Computed values

NH* on Ir(100), 1.19 nm² of surface per periodic cell; rev-vdW-DF2; mean reaction energy per adsorbate for forming the adlayer from NH3(g) and H2(g), at 13.4 nm⁻²: 0.44 eV
NH* on Rh(100), 1.16 nm² of surface per periodic cell; RPBE//rev-vdW-DF2 (remark: lies above a mixture of thinner and denser layers in rev-vdW-DF2); mean reaction energy per adsorbate for forming the adlayer from NH3(g) and H2(g), at 8.6 nm⁻²: 0.55 eV
adsorbed Cp layer on the Si-terminated Mo5Si3(110) surface, 1.68 nm² of surface per periodic cell; rev-vdW-DF2 (remark: not checked against measurements); mean reaction energy per adsorbate for forming the adlayer from CH4(g) and H2(g), at 0.6 nm⁻²: 5.18 eV; mean reaction energy per adsorbate for forming the adlayer from CH4(g) and H2(g), at 1.2 nm⁻²: 5.17 eV; mean reaction energy per adsorbate for forming the adlayer from CH4(g) and H2(g), at 1.8 nm⁻²: 5.18 eV; mean reaction energy per adsorbate for forming the adlayer from CH4(g) and H2(g), at 2.4 nm⁻²: 5.22 eV; mean reaction energy per adsorbate for forming the adlayer from CH4(g) and H2(g), at 3.0 nm⁻²: 5.33 eV; mean reaction energy per adsorbate for forming the adlayer from CH4(g) and H2(g), at 3.6 nm⁻²: 5.39 eV
adlayer of acac on Al/Cu-terminated η2-CuAl(001) (axes b < c < a), 1.23 nm² cell, acac: acetylacetonate; rev-vdW-DF2 (remark: not checked against measurements; the surface itself rearranges; at best metastable in rev-vdW-DF2; the program warned about an electronic state; may be far too high, as forms that rebuild the surface were set aside); E_f/adsorbate (mean) at 4.9 per nm², gas references CH4, H2O and H2: 4.43 eV
θ-CuAl2(101) (Al/Cu termination) with an OH adlayer, 1.41 nm² of surface per periodic cell; optB88-vdW//rev-vdW-DF2 (remark: not checked against measurements; the surface itself rearranges); mean reaction energy per adsorbate for forming the adlayer from H2O(g) and H2(g), at 8.5 nm⁻²: -1.46 eV
NH2 adsorbed on Si/Ti-terminated Ti5Si3(0001), 1.44 nm² of surface per periodic cell; RPBE//rev-vdW-DF2 (remark: not checked against measurements; the surface itself rearranges; at best metastable in rev-vdW-DF2; the program warned about an electronic state); mean reaction energy per adsorbate for forming the adlayer from NH3(g) and H2(g), at 13.9 nm⁻²: 0.31 eV
chlorine adatom layer on the aluminum-terminated Ni2Al3(10-11) surface, 1.21 nm² of surface per periodic cell; RPBE//rev-vdW-DF2 (remark: not checked against measurements; the surface itself rearranges; at best metastable in rev-vdW-DF2; may be far too high, as forms that rebuild the surface were set aside); adlayer formation energy per adsorbate at 12.4/nm², with gas-phase Cl2 as the reference state: -1.46 eV